Ni6Pd2CoFe3 [P4mm], ε_biax = +1.5% in the (110) plane, all other strains zero by EAM (force field) -> E_strain 5.395 meV atom⁻¹, average in-plane stress (tensile positive) 4.648 GPa
Cr3Ge [Fm-3m], +1% biaxial strain in the (111) plane, other dimensions held by PET-OMat-S (machine-learned potential) -> E_strain 2.338 meV atom⁻¹, average in-plane stress (tensile positive) 2.944 GPa
ordered Al0.25Ga0.75Te0.75Se0.25 [Cm], (001) biaxial strain, ε = -0.5% by r²SCAN+D3(BJ) -> E_strain 0.534 meV atom⁻¹, average in-plane stress (tensile positive) -0.534 GPa
Cd2SrK2Te4 [C2/m], (010) biaxial strain, ε = -1.6% by PBEsol -> E_strain 2.478 meV atom⁻¹, average in-plane stress (tensile positive) -0.640 GPa